First-principles data

We ran RPBE at r2SCAN's lattice on a N–La defect pair (N_O–La_Hf) in ordered Hf₀.₅Zr₀.₅O₂ (No. 7) (orthorhombic (polar), (001) planes occupied alternately by Hf and Zr, defect charge +2, O site with CN = 4, C1 local symmetry) and found that its average N–O bond length over 2 bonds to the defect N is 1.451 Å.
We ran HSE06 on r2SCAN geometries on an O atom (bonded to 4 In at 2.07 to 2.24 Å) in non-crystalline In–Ga–Zn oxide with [In]:[Ga]:[Zn] = 10:1:1 (quenched, defect-free, sample ID 7) (remark: such values missed their lab check; a learned potential made the glass) and found that its ¹⁷O QCC (C_Q) is 2.26 MHz.
When substitutional C on the In site (C_In) in wurtzite InN (off-site C, q = +1, direction-averaged, carrier scattering not included) is calculated with r2SCAN + T-matrix and Boltzmann transport (remark: this method missed its lab check on dopants that give free carriers; the defect's scattering is probably a little low), the phonon thermal conductivity at 300 K and a defect density of 1 × 10¹⁷ cm⁻³ is 117 W m-1 K-1, the 300 K lattice thermal conductivity at a defect density of 1E18 cm-3 is 108 W m-1 K-1, the kL (300 K, defect conc. 1e19 cm⁻³) is 71.8 W m-1 K-1 and the lattice thermal conductivity at 300 K for a defect concentration of 1 × 10²⁰ cm⁻³ is 25.5 W m-1 K-1.
We ran RPBE//rev-vdW-DF2 on the dissociation of adsorbed CH₃OH to adsorbed CH₂OH and H on Ir(111) with 3.1 preadsorbed acetylacetonate ligands per nm² (1.61 nm² cell, acac: acetylacetonate) (remark: the layer has a lower arrangement that the search missed; the search may have missed a lower arrangement of the layer; it binds differently on the clean surface; the clean surface's cell may differ in width) and found that its coverage-induced shift of the transition-state energy from its clean-surface value, both relative to the gas phase is 1.47 eV.
When Sb migration by the vacancy mechanism in Ti2N (P42/mnm) (on Ti's site, paired with a vacancy of Ti) is calculated with DFT (r2SCAN), the magnetic moment of Sb at the transition state is 0 μB, the defect relaxation volume in the saddle-point configuration is 6.7 Å³, the closest Sb-N contact in the saddle-point configuration is 2.58 Å and the closest Sb-Ti contact in the saddle-point configuration is 2.64 Å.
We ran r2SCAN-D4/SMD//B3LYP-D4 on the aqueous cleavage of the Hf-O bond of Hf(OH)3-OHf(OH)3 (a cluster model of HfO2) by F⁻ (2 further explicit waters, etchant at 1 mol/L, a path on which the metal first binds the new group) (remark: this method missed its lab check; the change with temperature is unreliable; the metal has fewer neighbors than in many solids, so may react far more easily than its film; the metal may hold too few waters; ωB97M-V's barriers on metals are below measured ones; forms with a further bridge, which can be much lower, were left out) and found that its log10 of the pseudo-first-order Eyring rate constant per bond in s⁻¹ at 80 °C and 1 mol/L etchant is 5.5.
When the band of the antisymmetric Si-Cl stretch of Cl bonded to Si (3 modes per cell) at the reacting site after the step O-SiMe3* + Si2Cl6 → O-Si(SiCl3)Cl2* + SiMe3Cl (earlier: SiMe3(NMe2) binds at O-H and loses NMe2 as HNMe2; SiCl3 = trichlorosilyl) on α-cristobalite SiO₂(101) surface with 4.9 single silanol groups per nm² (simulation cell of 1.6 nm²) is calculated with rev-vdW-DF2 (remark: not checked against measurements; the product may have lower forms), the infrared band strength per cell for out-of-plane polarisation is 79 km/mol.
When an O atom (neighbours Zn at 1.83 Å (which has 3 O), Zn at 1.90 Å (4 O), Zn at 1.98 Å (4 O); 2.98 Å from the defect) at an O vacancy (charge +2; the missing O was bonded to 4 Zn; nearest metals Zn at 1.9 Å, Zn at 2.1 Å, Zn at 2.4 Å, Zn at 3.0 Å and Zn at 3.3 Å) in amorphous Ga-Zn oxide (Ga:Zn = 1:2) is calculated with DFT (r2SCAN) (remark: such values missed their lab check; a learned potential made the glass), the ¹⁷O QCC (C_Q) is -3.29 MHz and the electric field gradient asymmetry parameter is 0.57.
When the O atom (of those within 4 Å) whose 1s level changes most at an O vacancy holding one H (charge -1; with two electrons trapped on metals) in amorphous In-Ga-O with In:Ga = 2:1 is calculated with LAK on r2SCAN geometries (remark: such values missed their lab check; a learned potential made the glass; most sites may ionize in a larger cell; some sites aren't minima in HSE06; some sites include a lasting rearrangement of the glass; most sites are probably less stable than at charge +1), the average absolute ¹⁷O quadrupole coupling constant C_Q for the 5 sites where O is bonded to 3 In and 1 Ga is 2.48 MHz and the average absolute ¹⁷O quadrupole coupling constant C_Q for the 5 sites where O is bonded to 1 In and 2 Ga is 4.82 MHz.
We ran rev-vdW-DF2 on cyclo[C(CH₃)(O)CHCHCHCH](ads) + O(ads) → cyclo[C(CH₃)(O)CHCCHCH](ads) + OH(ads) on Rh(100) (remark: this method missed its lab check) and found that its energy barrier measured from the isolated adsorbed reactants is 1.43 eV.
When a substrate-free alpha-Ga₂O₃ film (R-3c corundum) with (10-10) orientation and 10 layers of cations (Miller indices referred to a 5.0 × 5.0 × 13.4 Å cell, 3 H₂O adsorbed per 67 Å² surface cell on each side) is calculated with r2SCAN+rVV10 (remark: not checked against measurements), the excess energy over bulk β (C2/m) and free H₂O at 0 K is 140.6 meV per cation and the energy above β (C2/m) of the parent bulk crystal is -1.3 meV per cation.
We ran PBEsol (partly with r2SCAN force constants) + T-matrix on substitutional Be on the Zn site (Be_Zn) in wurtzite ZnO (No. 186) (charge state q = 0) (remark: not checked against measurements) and found that its frequency of the lowest phonon-scattering resonance, sharp or broad, determined from scattering phase shifts is 5.3 THz.